DFT results

When the reaction TiCl2* → TiCl* + Cl* on Al-terminated Al3Ti(110) is calculated with harmonic transition-state theory on RPBE//rev-vdW-DF2, the log10(kf/s⁻¹) at 200 °C is 5.9, the log10(kf/s⁻¹) at 300 °C is 7.2, the log10(kf/s⁻¹) at 400 °C is 8.0 and the log10 of the backward rate constant in site⁻¹ s⁻¹ at 300 °C and unit coverages is 10.4.

When a free-standing 1.08 nm thick (111) film of RhSi (P2_13) ([10-1] transport at 300 K, 16 atomic planes, top and bottom surfaces differ, upper one terminated by Rh and cut 0.81 Å above the nearest underlying Si plane) is calculated with RPBE on rescaled r2SCAN geometries (remark: not checked against measurements), the conductance per unit width in the ballistic limit (Fermi energy shifted by -0.2 eV) is 2.85 G₀/nm, the conductance per unit width in the ballistic limit (Fermi energy shifted by -0.1 eV) is 3.14 G₀/nm, the conductance per unit width in the ballistic limit (Fermi energy shifted by +0.1 eV) is 1.74 G₀/nm and the conductance per unit width in the ballistic limit (Fermi energy shifted by +0.2 eV) is 1.15 G₀/nm.

We ran DFT-PBEsol on coherently strained Rh on Ni(111) (remark: the same calculation in r2SCAN+rVV10 missed its lab check on wetting) and found that its wetting energy per atom for monolayer 1 (relative to unstrained bulk metal, negative if wetting is favorable) is 0.41 eV, its differential formation energy per atom of monolayer 2 (reference: unstrained bulk metal) is 0.57 eV, its differential formation energy per atom of monolayer 3 (reference: unstrained bulk metal) is 0.57 eV, its change in surface energy on adding the first monolayer, relative to the bulk metal is 1.27 J/m^2, its average energy per atom to desorb the whole first monolayer as free atoms is 6.26 eV and its energy per film atom to move the first monolayer from on top of the substrate to just below its top layer is 0.17 eV.

When the Si–Si bond-breaking reaction in H2O solution between the HF2⁻ anion and an edge Si(OH)2-Si unit of the H-saturated Si10 cage representing a silicon (100) facet (associative pathway, 3 additional explicit waters, etchant concentration 1 mol/L) is calculated with ωB97M-V/SMD//B3LYP-D4 (remark: this method missed its lab check), the complexation free energy at 25 °C (reactant complex minus separated reactants) is 6.8 kJ mol⁻¹, the Gibbs free energy difference ΔG at 25 °C of transition state 1 (Si-F formation accompanied by H transfer) with respect to the sum of the isolated reactants is 50.7 kJ mol⁻¹, the ΔG of the first intermediate (adduct) vs. separated reactants at 25 °C is 28.4 kJ mol⁻¹, the ΔG(TS2, Si–Si cleavage) vs. separated reactants at 25 °C is 33.1 kJ mol⁻¹, the Gibbs free energy of the second intermediate (bond cleaved, new group on the central atom) relative to the separated reactants at 25 °C is 18.6 kJ mol⁻¹ and the Gibbs energy ΔG of transition state 3 (involving 3 hydrogen transfers) at 25 °C referenced to the reactants at infinite separation is 30.4 kJ mol⁻¹.

When an O atom (neighbours Zn at 1.94 Å (which has 4 O), Zn at 2.05 Å (4 O), In at 2.15 Å (6 O), In at 2.21 Å (5 O)) in amorphous InGaZnO_x (In/Ga/Zn molar ratio 2/1/2) (defect-free quenched configuration #4) is calculated with HSE06 ΔSCF on r2SCAN geometries (remark: not checked against measurements; a learned potential made the glass), the O 1s XPS binding energy shift vs. the mean over O atoms in the defect-free film is 0.03 eV.

When (La,Ta)-codoped HfO2 in the non-polar Pbcn phase, with La on 6.25% and Ta on 6.25% of cation sites (0 GPa, Hf28La2Ta2O64 quasirandom supercell, single configuration) is calculated with r2SCAN+rVV10, the effective coordination number of La is 6.2, the mean bond length around La is 2.370 Å, the effective coordination number of Hf is 5.8, the mean bond length around Hf is 2.083 Å, the effective coordination number of Ta is 5.6 and the mean bond length around Ta is 1.987 Å.

We ran BEEF-vdW on rev-vdW-DF2 geometries on an ordered monolayer of the carboxylic acid C9H18O2 (R-COOH → RCOO* + ½ H2, R = octyl) on pristine (110) facet of Mo (remark: not checked against measurements; a small difference, which magnifies errors; at one density or more, a carboxylate has bent over, and binds through its carbon too) and found that its ΔE per added molecule (3.58 → 4.09 molecules/nm², ΔE < 0 favorable) is -1.3 eV and its ΔE per added molecule (4.09 → 4.77 molecules/nm², ΔE < 0 favorable) is -2.0 eV.

We ran G0W0 from r2SCAN + r2SCAN relaxation energies on interstitial Co in alpha-Ga2O3 (R-3c) (remark: a lower state may be missing; less sure for a partly filled d or f shell; an unsure finite-size correction; the carriers may be the host's own; a charge may not be stable; the host's gap may be too narrow; not converged with the cell's size; not checked against measurements) and found that its trap level Et − Ev (+4/+3) is 0.33 eV.

When an isolated pair of neutral Cu and Pt atoms (lowest electronic state found, relative to the separate atoms) is calculated with scalar-relativistic PBE0 (remark: not checked against measurements; lacks spin-orbit coupling, which matters here), the V(r = 1 Å) is 162.9 eV, the V(r = 1.1 Å) is 100.8 eV, the V(r = 1.2 Å) is 62.65 eV, the V(r = 1.3 Å) is 38.82 eV, the V(r = 1.4 Å) is 23.58 eV and the V(r = 1.5 Å) is 13.75 eV.

We ran r2SCAN + dilute-defect thermodynamics on a native Pd interstitial (Pd_i) in Pd2Al3 (P-3m1) (most stable open-site configuration found, dumbbells excluded) (remark: not checked against measurements) and found that its effective defect formation energy E_f,eff from the local Arrhenius slope of concentration at 300 °C, stoichiometric compound is 0.60 eV, its apparent activation energy of defect formation at 300 °C for a 0.2 at.% Al excess is 0.95 eV and its apparent activation energy of defect formation at 300 °C for a 0.2 at.% Pd excess is 0.00 eV.

When an isolated pair of neutral Pd and Hg atoms (lowest electronic state found, relative to the separate atoms) is calculated with scalar-relativistic PBE0 (remark: not checked against measurements), the V(r = 1.5 Å) is 35.30 eV, the V(r = 1.6 Å) is 22.64 eV, the V(r = 1.8 Å) is 8.646 eV, the V(r = 2 Å) is 2.674 eV, the V(r = 2.2 Å) is 0.299 eV and the V(r = 2.4 Å) is -0.514 eV.

We ran r2SCAN ΔSCF on r2SCAN+rVV10 geometries on a C atom (bonded to H, 2 C and Zr; one of 5 alike) of intact adsorbed ZrCp(NMe2)3 on Ru(0001) with one hcp-bound O atom per four top-layer Ru atoms (2×2 periodicity) (coverage 0.99 × 10¹⁴ cm⁻²) (remark: its lab check passed, but had no case like this) and found that its C 1s core-electron binding energy (CEBE) from EF on a scale anchored to one measured line is 284.61 eV.